First-principles data

Formula, Space group, System, Functional, Remark, Result
alpha-gallium oxide, -, point defect Rh_Ga, hybrid DFT (HSE06), -, "distance from the Rh atom to its nearest neighbour, O (charge 0) 2.02 Å; displacement of the Rh atom from the lattice site (charge 0) 0.13 Å"
hexagonal La2O3, P-3m1, Rh on La's site, hybrid DFT (HSE06), this charge state isn't settled, "distance from the Rh atom to its nearest neighbour, O (charge +6) 1.87 Å; displacement of the Rh atom from the lattice site (charge +6) 0.59 Å; distance from the Rh atom to its nearest neighbour, O (charge +5) 1.90 Å; displacement of the Rh atom from the lattice site (charge +5) 0.50 Å"
MgAl2O4 spinel, Fd-3m, Rh on Al's site, DD-RSH-CAM, this charge state isn't settled, "distance from the Rh atom to its nearest neighbour, O (charge 0) 2.01 Å; displacement of the Rh atom from the lattice site (charge 0) 0.00 Å; distance from the Rh atom to its nearest neighbour, O (charge -1) 2.07 Å; displacement of the Rh atom from the lattice site (charge -1) 0.00 Å; distance from the Rh atom to its nearest neighbour, O (charge -2) 2.09 Å; displacement of the Rh atom from the lattice site (charge -2) 0.01 Å"